In experiments on CuGaSe2 (I-42d), a = 5.607, c = 10.99 Å (chalcopyrite). When chalcopyrite copper gallium diselenide is calculated with r2SCAN meta-GGA, the a-axis lattice constant is 5.608 Å and the length of lattice vector c is 11.097 Å.

We ran vdW-DF2 on orthorhombic TiPd martensite and found that its E_form is -0.49 eV atom⁻¹.